{"formula": "matlockite-type BiClO", "case": "at 6 GPa", "xc": "PBE+D3(BJ)", "frequency of the lowest Γ-point optical mode (negative values denote imaginary frequencies) [cm-1]": 79.62, "mean electronic dielectric constant ε_∞": 6.429}
{"formula": "BiS3Sb", "case": "two-dimensional crystal", "xc": "MACE-MPA-0 (machine-learned potential)", "frequency of the lowest Γ-point optical mode (negative values denote imaginary frequencies) [cm-1]": 42.82}